RPBE//rev-vdW-DF2 run on the reaction Mo(PF2)2(PF3)3* → Mo(PF2)(PF3)3* + PF2* on Mo(110) (remark: a bond is so stretched that an adsorbate may be little more than its pieces; the path may not begin at the reactant's pose) finished: ETS − EIS, with the adsorbed reactant as initial state = 0.39 eV
optB88-vdW//rev-vdW-DF2 run on reaction H2* → 2 H* on Si-terminated CoSi2(111) precovered with 2.0 Co(Cp) per nm², surface cell area 1.49 nm² (remark: the same calculation in rev-vdW-DF2 missed its lab check on clean surfaces' barriers) finished: ETS − EIS, with the adsorbed reactant as initial state = 1.08 eV, transition-state energy relative to the separately adsorbed products = 1.32 eV, energy of the activated complex relative to the reactant in the gas phase = 0.95 eV
r2SCAN+rVV10//rev-vdW-DF2 run on CH2OH* → CH2* + OH* on Si-terminated NiSi2(111) (remark: the same calculation in rev-vdW-DF2 missed its lab check) finished: ETS − EIS, with the adsorbed reactant as initial state = 0.90 eV
optB88-vdW//rev-vdW-DF2 run on reaction cyclo[CH(SiH2)CHCHCHCH]* → cyclo[CH(SiH)CHCHCHCH]* + H* on Si-terminated hexagonal MoSi2(10-11) (remark: the same calculation in rev-vdW-DF2 missed its lab check) finished: ETS − EIS, with the adsorbed reactant as initial state = 0.06 eV
RPBE//rev-vdW-DF2 run on decomposition HCO* → CO* + H* over Ni-terminated δ-Ni2Si(100), indexed with b < a < c finished: ETS − EIS, with the adsorbed reactant as initial state = 0.70 eV
rev-vdW-DF2 run on BH2OC(CH3)(CHC(CH3)(O))* → acac* + BH2* on Ru(0001), acac: acetylacetonate (remark: this method missed its lab check) finished: ETS − EIS, with the adsorbed reactant as initial state = 1.01 eV, energy of the activated complex relative to the reactant in the gas phase = -1.71 eV
r2SCAN+rVV10//rev-vdW-DF2 run on reaction Ir(MeCp)(cod)* → Ir(cyclo[CCH2CH2CHCHCH2CH2CH])(MeCp)* + H* on Ir(211), cod: 1,5-cyclooctadiene (remark: the same calculation in rev-vdW-DF2 missed its lab check) finished: ETS − EIS, with the adsorbed reactant as initial state = 0.28 eV, energy of the activated complex relative to the reactant in the gas phase = -4.79 eV
RPBE//rev-vdW-DF2 run on elementary step COOH* + * → CO2* + H* on Al3Ta(110) with Al termination (remark: further bonds break past the saddle) finished: ETS − EIS, with the adsorbed reactant as initial state = 1.21 eV
optB88-vdW//rev-vdW-DF2 run on the reaction Al(CH3)I* → AlI* + CH3* on Al-terminated γ-TiAl(110) (remark: the same calculation in rev-vdW-DF2 missed its lab check) finished: ETS − EIS, with the adsorbed reactant as initial state = 0.40 eV
rev-vdW-DF2 run on elementary step AlH(CH3)2F* → AlH(CH3)2* + F* at the Al/Ir-terminated (110) surface of IrAl (remark: this method missed its lab check; a bond is so stretched that an adsorbate may be little more than its pieces) finished: ETS − EIS, with the adsorbed reactant as initial state = 1.15 eV
r2SCAN+rVV10//rev-vdW-DF2 run on bond cleavage in NHNH* yielding NHN* and H* on the Mo/N-terminated (001) facet of β-phase Mo2N (remark: the same calculation in rev-vdW-DF2 missed its lab check) finished: ETS − EIS, with the adsorbed reactant as initial state = 1.14 eV, energy of the activated complex relative to the reactant in the gas phase = -2.67 eV
rev-vdW-DF2 run on the reaction CH3OH* → CH2OH* + H* on Al/Ni-terminated NiAl(110) (remark: this method missed its lab check) finished: ETS − EIS, with the adsorbed reactant as initial state = 1.38 eV, energy of the activated complex relative to the reactant in the gas phase = 0.67 eV
rev-vdW-DF2 run on the reaction CH3NCH2* → CH2NCH2* + H* on Al/Co-terminated CoAl(110) (remark: this method missed its lab check) finished: ETS − EIS, with the adsorbed reactant as initial state = 0.74 eV, energy of the activated complex relative to the reactant in the gas phase = -1.26 eV
r2SCAN+rVV10//rev-vdW-DF2 run on dissociation step *CH3N(C)CH3 → *N(CH3)2 + *C on the (110) facet of RhAl terminated by both Al and Rh (remark: the same calculation in rev-vdW-DF2 missed its lab check) finished: ETS − EIS, with the adsorbed reactant as initial state = 1.97 eV
r2SCAN+rVV10//rev-vdW-DF2 run on elementary step TiI2* + * → TiI* + I* on Al3Ti(110) with Al termination (remark: the same calculation in rev-vdW-DF2 missed its lab check; the program warned about an electronic state) finished: ETS − EIS, with the adsorbed reactant as initial state = 0.68 eV
RPBE//rev-vdW-DF2 run on CH2C(C)NH2(ads) → CHC(C)NH2(ads) + H(ads) on the Co(0001) surface finished: ETS − EIS, with the adsorbed reactant as initial state = 0.58 eV
rev-vdW-DF2 run on CH2OH* dissociation to CH2* + OH* over the Ru/Si-terminated CsCl-type RuSi(110) slab (remark: this method missed its lab check) finished: ETS − EIS, with the adsorbed reactant as initial state = 0.37 eV
r2SCAN+rVV10//rev-vdW-DF2 run on the reaction CH2CNHC* → CH2CNC* + H* on Ni(111) (remark: the same calculation in rev-vdW-DF2 missed its lab check) finished: ETS − EIS, with the adsorbed reactant as initial state = 1.23 eV
r2SCAN+rVV10//rev-vdW-DF2 run on the reaction SiFN(CH3)2* → N(CH3)2* + SiF* on Si-terminated C54-TiSi2(111) (remark: the same calculation in rev-vdW-DF2 missed its lab check) finished: ETS − EIS, with the adsorbed reactant as initial state = 0.58 eV
r2SCAN+rVV10//rev-vdW-DF2 run on the reaction CH3C(O)CHCHCHCH* → CH3C(O)CHCHCHC* + H* on Rh(211) (remark: the same calculation in rev-vdW-DF2 missed its lab check; the slab's lower magnetic state isn't used) finished: ETS − EIS, with the adsorbed reactant as initial state = 0.16 eV
optB88-vdW//rev-vdW-DF2 run on cyclo[C(CHCH3)CCHCHCH]* + * → cyclo[C(CCH3)CCHCHCH]* + H* on NiSi(111) (Ni/Si-terminated) (remark: the same calculation in rev-vdW-DF2 missed its lab check) finished: ETS − EIS, with the adsorbed reactant as initial state = 1.12 eV
rev-vdW-DF2 run on C2H2 dissociation (C2H2* → 2 CH*) on the Si termination of IrSi(011) (b < a < c setting) (remark: this method missed its lab check; a much lower path may exist) finished: ETS − EIS, with the adsorbed reactant as initial state = 2.22 eV, energy of the activated complex relative to the reactant in the gas phase = -0.03 eV
RPBE//rev-vdW-DF2 run on dissociation of adsorbed W(CH3)6 into adsorbed W(CH3)5 and CH3 on the Si-terminated (112) surface of tetragonal WSi2 (remark: the reactant is unbound in this method, so this means little) finished: ETS − EIS, with the adsorbed reactant as initial state = 0.04 eV